Within r²SCAN+rVV10, the reaction SiH2Cl2 → SiH2Cl* + Cl* (dissociative adsorption) on bare Si(100), with buckled dimers (p(2×2)) (1.18 nm² cell) is found to have a Si···Si distance at the TS (bond formation) of 2.86 angstrom, a saddle-point distance R(Cl···Si) of the bond formed in the reaction of 2.34 angstrom and a saddle-point distance R(Si···Cl) of the bond broken in the reaction of 2.20 angstrom.